Within r2SCAN, Pd5Pt2Cu4 [C2/m] is found to have a real part ε1 of the complex permittivity for 633 nm light of -13 and an absorptive part ε2 of the complex permittivity for 633 nm light of 20.

Within r2SCAN, tetragonal YCu6Ge2 [P4/mmm, No. 123] is found to have a real part ε1 of the complex permittivity for 633 nm light of -7.4 and an absorptive part ε2 of the complex permittivity for 633 nm light of 15.